Calculated properties

r2SCAN meta-GGA predicts that a Ga atom (bonded to 5 O at 1.87 to 2.06 Å) in amorphous In-Ga-Zn oxide (In:Ga:Zn = 1:3:2) (defect-free, quenched sample 3) (remark: such values missed their lab check; a learned potential made the glass) has a quadrupole coupling C_Q of ⁷¹Ga of -14.6 MHz and a field-gradient asymmetry η of 0.73.

HSE06 on r2SCAN geometries predicts that a Ga atom (bonded to 4 O; 3.42 Å from the defect) at an O vacancy (charge +2; the missing O was bonded to 3 In and 1 Ga; nearest metals In at 2.2 Å, Ga at 2.4 Å, In at 2.4 Å, In at 2.6 Å and Ga at 3.4 Å) in amorphous InGaZnO₄ (remark: such values missed their lab check; a learned potential made the glass) has a quadrupole coupling C_Q of ⁷¹Ga of 19.5 MHz.

HSE06 on r2SCAN geometries predicts that a Ga atom (bonded to 6 O at 1.82 to 2.32 Å) in amorphous Ga₂O₃ (defect-free quenched configuration #1) (remark: such values missed their lab check; a learned potential made the glass) has a quadrupole coupling C_Q of ⁷¹Ga of -25.3 MHz.

HSE06 on r2SCAN geometries predicts that a Ga atom (bonded to 4 O at 1.78 to 1.88 Å) in amorphous In-Ga oxide (In:Ga = 3:1) (defect-free, quenched sample 4) (remark: such values missed their lab check; a learned potential made the glass) has a quadrupole coupling C_Q of ⁷¹Ga of 28.9 MHz.

LAK on r2SCAN geometries gives a Ga atom (bonded to 4 O; 3.44 Å from the defect) at interstitial H (charge +1; as a hydroxyl; nearest metals In at 2.7 Å, In at 2.7 Å, Ga at 2.8 Å, In at 2.8 Å and In at 2.9 Å) in a-In-Ga-O (cation ratio In:Ga = 1:1) (remark: such values missed their lab check; a learned potential made the glass; includes a lasting rearrangement of the glass) a quadrupole coupling C_Q of ⁷¹Ga of -19.7 MHz.

r2SCAN with semicore states gives a Ga atom (bonded to 4 O at 1.82 to 1.93 Å) in amorphous In-Ga-Zn-O (In:Ga:Zn = 1:4:1) (defect-free quenched configuration #1) (remark: such values missed their lab check; a learned potential made the glass) a quadrupole coupling C_Q of ⁷¹Ga of 11.2 MHz.

r2SCAN meta-GGA gives a Ga atom (bonded to 4 O at 1.79 to 1.88 Å) in amorphous In-Ga-Zn-O (In:Ga:Zn = 2:2:1) (defect-free quenched configuration #5) (remark: such values missed their lab check; a learned potential made the glass; the sign means little, as η is near 1) a quadrupole coupling C_Q of ⁷¹Ga of -17.7 MHz and a field-gradient asymmetry η of 0.90.

HSE06 on r2SCAN geometries predicts that a Ga atom (bonded to 5 O at 1.88 to 1.98 Å) in a-In-Ga-O (cation ratio In:Ga = 1:2) (defect-free quenched configuration #2) (remark: such values missed their lab check; a learned potential made the glass) has a quadrupole coupling C_Q of ⁷¹Ga of -19.6 MHz.

HSE06 on r2SCAN geometries gives a Ga atom (bonded to 4 O; 3.79 Å from the defect) at an O vacancy holding two H (charge 0; as two H on metals; the missing O was bonded to 3 In; nearest metals In at 2.1 Å, In at 2.1 Å, In at 2.1 Å, Ga at 3.2 Å and Zn at 3.7 Å) in amorphous In-Ga-Zn oxide (In:Ga:Zn = 1:2:1) (remark: such values missed their lab check; a learned potential made the glass; the sign means little, as η is near 1) a quadrupole coupling C_Q of ⁷¹Ga of 19.0 MHz.

r2SCAN with semicore states gives a Ga atom (bonded to 4 O at 1.81 to 1.89 Å) in amorphous In-Ga oxide (In:Ga = 2:1) (defect-free, quenched sample 2) (remark: such values missed their lab check; a learned potential made the glass) a quadrupole coupling C_Q of ⁷¹Ga of -17.9 MHz.

HSE06 on r2SCAN geometries predicts that a Ga atom (bonded to 4 O; 3.73 Å from the defect) at an O vacancy holding one H (charge -1; as H on metal; the missing O was bonded to 2 Ga and 2 Zn; nearest metals Ga at 1.5 Å, Ga at 1.6 Å, Zn at 1.9 Å, Zn at 2.4 Å and Zn at 2.9 Å) in a-Ga-Zn-O (cation ratio Ga:Zn = 1:1) (remark: such values missed their lab check; a learned potential made the glass; metals trap two of the electrons, and in HSE06 such forms are almost never as stable as charge +1) has a quadrupole coupling C_Q of ⁷¹Ga of 23.3 MHz.

HSE06 on r2SCAN geometries gives a Ga atom (bonded to 5 O at 1.86 to 2.33 Å) in amorphous In-Ga-Zn-O (In:Ga:Zn = 2:1:1) (defect-free quenched configuration #6) (remark: such values missed their lab check; a learned potential made the glass) a quadrupole coupling C_Q of ⁷¹Ga of 24.5 MHz.